DFT results

orthorhombic Sc$_{2}$AgCu (No. 63) by rMS-RPBEl → density of states within about 0.4 eV of the Fermi level 0.749 states/eV per atom
cubic ZrMnCoSn (No. 216) by DFT-LDA → density of states within about 0.4 eV of the Fermi level 0.968 states/eV per atom
tetragonal Ta$_{2}$S (No. 129) by r2SCAN meta-GGA → density of states within about 0.4 eV of the Fermi level 0.468 states/eV per atom
Pd3Pt3Cu4 (P2/c), 2 + 2 superlattice by r2SCAN meta-GGA (remark: doubtful: the k-mesh, or the interpolation on it, may be too coarse) → density of states within about 0.4 eV of the Fermi level 0.785 states/eV per atom